First-principles data

At the scalar-relativistic r2SCAN level, the K + V system (two neutral atoms in free space) (lowest state identified, negative values mean the vanadium end is negative) shows a dipole moment at R = 0.5 Å of 2.45 D, a dipole moment at R = 0.6 Å of 2.33 D, a dipole moment at R = 0.7 Å of 2.15 D, a dipole moment at R = 0.8 Å of 1.19 D, a dipole moment at R = 0.9 Å of 1.18 D and a dipole moment at R = 1 Å of 0.36 D.
According to ωB97M-V without VV10//ωB97X-D3(BJ), gaseous BF2(NH2) (name: aminodifluoroborane) has a magnitude of the dipole moment of 2.68 D.
According to PBE0-D3(BJ), gaseous In(NEt2)3 has a magnitude of the dipole moment of 0.62 D, an ε_HOMO of -5.47 eV, a calculated E_LUMO − E_HOMO of 5.03 eV, a ZPVE of 1087.4 kJ mol⁻¹, a S⦵(298 K) of 673 J/(mol K) and a harmonic ν̃ of the most intense IR band of 2967 1/cm.
According to PBE0-D3(BJ), gaseous Cu(acac)(NMe3) (acac: acetylacetonato) has a magnitude of the dipole moment of 3.40 D, an ε_HOMO of -4.92 eV, a calculated E_LUMO − E_HOMO of 4.48 eV, a ZPVE of 618.7 kJ mol⁻¹, a S⦵(298 K) of 518 J/(mol K) and a harmonic ν̃ of the most intense IR band of 1662 1/cm.
At the scalar-relativistic r2SCAN level, the Co + La system (two neutral atoms in free space) (lowest state identified, negative values mean the lanthanum end is negative) shows a dipole moment at R = 1.3 Å of 3.73 D, a dipole moment at R = 1.4 Å of 3.35 D, a dipole moment at R = 1.5 Å of 3.09 D, a dipole moment at R = 1.6 Å of 3.09 D, a dipole moment at R = 1.8 Å of 3.56 D and a dipole moment at R = 2 Å of 4.14 D.
At the ωB97M-V without VV10//ωB97X-D3(BJ) level, gaseous BCl(NEtMe) (name: chloro(ethylmethylamido)boron) shows a magnitude of the dipole moment of 2.98 D.
According to ωB97M-V without VV10//ωB97X-D3(BJ), gaseous Os(OH)4 (name: tetrahydroxoosmium) (remark: a ground state's spin is unsure) has a magnitude of the dipole moment of 0.69 D.
At the ωB97X-D3(BJ) level, gaseous MoH(C6H6)(SiH3)(CO)2 shows a permanent electric dipole moment (μ) of 6.40 D.
At the ωB97X-D3(BJ) level, gaseous RhH(NH2)Cl(PF3)2 shows a permanent electric dipole moment (μ) of 4.02 D.
According to PBE0-D3(BJ), gaseous Ag(NH2) has a magnitude of the dipole moment of 3.28 D, an ε_HOMO of -6.16 eV, a calculated E_LUMO − E_HOMO of 3.82 eV, a ZPVE of 63.1 kJ mol⁻¹, a S⦵(298 K) of 259 J/(mol K) and a harmonic ν̃ of the most intense IR band of 710 1/cm.
At the scalar-relativistic r2SCAN level, the Ne + Cl system (two neutral atoms in free space) (lowest state identified, negative values mean the chlorine end is negative) shows a dipole moment at R = 0.125 Å of 2.46 D, a dipole moment at R = 0.15 Å of 1.98 D, a dipole moment at R = 0.2 Å of 1.42 D, a dipole moment at R = 0.25 Å of 1.19 D, a dipole moment at R = 0.3 Å of 1.09 D and a dipole moment at R = 0.35 Å of 1.86 D.
At the scalar-relativistic r2SCAN level, the Br + Pb system (two neutral atoms in free space) (lowest state identified, negative values mean the lead end is negative) shows a dipole moment at R = 0.8 Å of -3.27 D, a dipole moment at R = 0.9 Å of -2.69 D, a dipole moment at R = 1 Å of -2.41 D, a dipole moment at R = 1.1 Å of -2.33 D, a dipole moment at R = 1.2 Å of -2.36 D and a dipole moment at R = 1.3 Å of -2.42 D.
According to ωB97X-D3(BJ), gaseous Cu(SiCl3) has a permanent electric dipole moment (μ) of 5.52 D.
At the ωB97M-V without VV10//ωB97X-D3(BJ) level, gaseous BCl3(py) (name: trichloro(pyridine)boron) shows a magnitude of the dipole moment of 8.62 D.
At the PBE0-D3(BJ) level, gaseous La(OMe)3 shows a magnitude of the dipole moment of 2.42 D, an ε_HOMO of -7.01 eV, a calculated E_LUMO − E_HOMO of 5.83 eV, a ZPVE of 318.5 kJ mol⁻¹, a S⦵(298 K) of 495 J/(mol K) and a harmonic ν̃ of the most intense IR band of 1156 1/cm.
According to ωB97X-D3(BJ), gaseous Mo(OH)ClF4 has a permanent electric dipole moment (μ) of 3.25 D.